DFT results

r2SCAN+rVV10 gives initially clean, siloxane-capped alpha-quartz SiO₂(0001) after adsorption of 0.7 × 10¹⁴ HCl molecules/cm² (1.44 nm² cell) (remark: a rebuilt layer, which a real surface needn't reach; from a provisional projection) an average Si-O back-bond ICOHP before surface modification (bonds that stay intact, surface Si that receives 1 added Cl) of -9.12 eV and an average Si-O back-bond ICOHP after surface modification (unbroken bonds, surface Si with 1 added Cl) of -8.79 eV. r2SCAN+rVV10 gives initially bare amorphous InGaZnO4, after replacing 0.9 O per nm² by 2 F each (1.16 nm² cell) (remark: from a provisional projection; one patch of a glass that a learned potential made) an average In-O back-bond ICOHP before surface modification (bonds that stay intact, surface In that receives 1 added F) of -4.47 eV and an average In-O back-bond ICOHP after surface modification (unbroken bonds, surface In with 1 added F) of -4.50 eV.